Calculated properties

With r2SCAN, we obtain for the Al_Ru-C_i pair in Ru in P63/mmc (96-site supercell) (remark: not checked against measurements; the interaction reaches far, so further shells and periodic images may matter; only an order of magnitude, with no vibrational entropy) an equilibrium log₁₀[c_pair/(c1 c2)] in dilute solution at 100 °C (c1 and c2 for unpaired atoms, all concentrations per host atom) of 3.2 and an equilibrium log₁₀[c_pair/(c1 c2)] in dilute solution at 400 °C (c1 and c2 for unpaired atoms, all concentrations per host atom) of 2.3.